DFT results

Calculations on one Ti atom on free-standing pristine monolayer 1H-MoTe2 with RPBE on r²SCAN+rVV10 geometries (remark: the same calculation in r2SCAN+rVV10 missed its lab check) yield a binding energy at the global-minimum site with respect to the free atom, positive if bound of 3.98 eV and an E_TS (through-sheet penetration, free atom = 0) of -0.88 eV.
With ωB97M(2)//PBE0-D3(BJ), we obtain for the gas-phase reaction TaCl5(NH2Me) → TaCl5 + MeNH2 (remark: not checked against measurements) a BDE_298 of 134.4 kJ/mol.